DFT-PBEsol predicts that Ni2AgIn2 (space group P-3m1, No. 164) (remark: without LO-TO splitting) has a highest-frequency Γ mode without LO–TO splitting of 231 cm-1.